Crystal, Space group, Case, Functional, Remark, Energy of formation [eV]
tetragonal WGeSi, I4mm, "neutral N interstitial, 27 atoms per supercell, pure elements as reference", GGA-PBE, doubtful: it includes the strain energy of another functional's geometry, 2.34